Formula, Symmetry, Case, Method, Remark, Result
elemental ruthenium, P63/mmc, "Al_Ru + O_i defect complex, 96-site supercell, pair separation 3.15 Å, 2 common host neighbors, O coordinated by 4 Ru", RPBE on rescaled r2SCAN geometries, not checked against measurements; may not be converged with the k-mesh, "E_bind (> 0 attractive, < 0 repulsive) 0.041 eV"
single cadmium adatom on suspended monolayer PtS2 (1T polytype) without defects, -, -, RPBE on r2SCAN+rVV10 geometries, the same calculation in r2SCAN+rVV10 missed its lab check; may not be converged, "binding strength at the deepest site, measured from the isolated atom (positive if bound) -0.38 eV"
nickel monosilicide, Pnma, "As–C complex, with As substituting for Si and C sitting off-center in the Ni vacancy,, MnP-type structure, 96-site supercell, pair separation 4.22 Å, lattice-site separation 3.48 Å, no shared host neighbors, C coordinated by 4 Si and 1 Ni", PBEsol on rescaled r2SCAN geometries, "not checked against measurements; may include binding to the vacancy beside C; the interaction reaches far, so further shells and periodic images may matter", "E_bind (> 0 attractive, < 0 repulsive) -0.064 eV"
Co, Fm-3m, "C-N pair (interstitial C and interstitial N), 108-site supercell, 4.32 Å apart, sharing no host neighbours, C beside 6 Co, N beside 6 Co", RPBE on rescaled r2SCAN geometries, not checked against measurements, "E_bind (> 0 attractive, < 0 repulsive) -0.035 eV"